First-principles data

1. amorphous ternary oxide containing indium and zinc in a mole ratio of 1 to 2, Zn atom (bonded to 4 O; 3.51 Å from the defect) at an O vacancy with one H 2.4 Å away (charge -1; as H on metal; the missing O was bonded to 2 In and 2 Zn; the metals nearest to the vacant site are In at 1.8 Å, Zn at 2.2 Å, In at 2.4 Å, Zn at 2.4 Å and Zn at 3.5 Å): DFT (r2SCAN) (remark: such values missed their lab check; a learned potential made the glass; it may ionize in a larger cell; metals trap two of the electrons, and in HSE06 such forms are almost never as stable as charge +1) nuclear quadrupole coupling constant C_Q of ⁶⁷Zn -15.5 MHz, asymmetry ηQ of the quadrupole coupling tensor 0.47
2. amorphous ternary oxide containing gallium and zinc in a mole ratio of 1 to 2, Zn atom (bonded to 4 O; 3.18 Å from the defect) at interstitial H (charge +1; as a hydroxyl; nearest metals Zn at 2.3 Å, Zn at 2.5 Å, Ga at 2.6 Å, Zn at 2.8 Å and Ga at 2.9 Å): LAK on r²SCAN geometries (remark: such values missed their lab check; a learned potential made the glass; includes a lasting rearrangement of the glass) nuclear quadrupole coupling constant C_Q of ⁶⁷Zn 23.8 MHz
3. amorphous ternary oxide containing gallium and zinc in a mole ratio of 1 to 5, Zn atom (bonded to 4 O at 1.97 to 2.02 Å), defect-free, quenched sample 7: DFT (r2SCAN) (remark: such values missed their lab check; a learned potential made the glass) nuclear quadrupole coupling constant C_Q of ⁶⁷Zn 19.4 MHz, asymmetry ηQ of the quadrupole coupling tensor 0.28
4. a-In–Ga–Zn–O with cation ratio In:Ga:Zn = 1:3:6, Zn atom (bonded to 4 O; 3.88 Å from the defect) at an O vacancy (charge 0; the missing O was bonded to 2 Ga and 2 Zn; nearest metals Ga at 1.5 Å, Zn at 1.6 Å, Zn at 2.3 Å, Ga at 2.7 Å and Ga at 3.5 Å): HSE06 on r²SCAN geometries (remark: such values missed their lab check; a learned potential made the glass) nuclear quadrupole coupling constant C_Q of ⁶⁷Zn -26.7 MHz
5. amorphous In-Zn oxide (In:Zn = 1:5), Zn atom (bonded to 4 O; 3.37 Å from the defect) at an O vacancy (charge +2; the missing O was bonded to 1 In and 2 Zn; nearest metals In at 2.1 Å, Zn at 2.3 Å, Zn at 2.4 Å, Zn at 3.1 Å and Zn at 3.1 Å): LAK on r²SCAN geometries (remark: such values missed their lab check; a learned potential made the glass; the sign means little, as η is near 1) nuclear quadrupole coupling constant C_Q of ⁶⁷Zn -13.7 MHz